Calculations on substitutional In on the Ga site complexed with substitutional Cd on the Ga site in wurtzite GaN (charge +1, spin 1, about C1 symmetry, nucleus: N with 3 Ga at 1.93 to 1.95 Å and 1 Cd at 2.20 Å, 3.54 Å from the atom with the most spin) with HSE06 yield an isotropic ¹⁴N hfcc of 7.16 MHz, an axial part b of the ¹⁴N hyperfine interaction (A∥ = a$_{iso}$ + 2b) of 9.80 MHz, a ¹⁴N quadrupole coupling constant e²qQ/h of 2.70 MHz, a η$_{Q}$ of 0.11, a net spin within the atom's Voronoi cell of 0.417 electrons and a s contribution to the site's PAW-sphere spin magnetisation of 0.011 electrons.

Calculations on substitutional Pd on the Al site in 2H-AlN (charge -2, spin 1/2, about Cs symmetry, nucleus: N with 3 Al at 1.79 to 1.82 Å and 1 Pd at 2.20 Å, 2.2 Å from the atom with the most spin, mean of 2 alike) with r²SCAN on HSE06 geometries (remark: in a test radical the isotropic part was over 25% off the all-electron value) yield an isotropic ¹⁴N hfcc of 5.32 MHz and an axial part b of the ¹⁴N hyperfine interaction (A∥ = a$_{iso}$ + 2b) of 3.10 MHz.

Calculations on substitutional O on the N site complexed with substitutional Mg on the B site in hexagonal BN (at the measured lattice, charge -1, spin 1/2, about Cs symmetry, nucleus: N with 3 B at 1.45 to 1.50 Å, 4.05 Å from the atom with the most spin, mean of 2 alike) with r²SCAN on HSE06 geometries (remark: in a test radical the isotropic part was over 25% off the all-electron value) yield an isotropic ¹⁴N hfcc of 1.31 MHz and an axial part b of the ¹⁴N hyperfine interaction (A∥ = a$_{iso}$ + 2b) of 0.20 MHz.